Simulation summary

Calculations on C_O near the a-SiO₂/a-InGaZnO₄ interface (2.5 Å into the amorphous InGaZnO4 from interface 2) with r2SCAN (remark: one site in one model; shallow levels aren't counted; includes a wider rearrangement of the stack) yield a stable charge state at the VBM of amorphous InGaZnO₄ of 6 e and a stable charge state at the CBM of amorphous InGaZnO₄ of 4 e.
With TASK, we obtain for In on Hf's site near the interface of amorphous HfO2 on amorphous InGaZnO4 (2.1 Å into the amorphous HfO2 from interface 1, at a site bonded to 7 O) (remark: one site in one model; shallow levels aren't counted) a stable charge state at the VBM of amorphous InGaZnO₄ of 1 e and a stable charge state at the CBM of amorphous InGaZnO₄ of -1 e.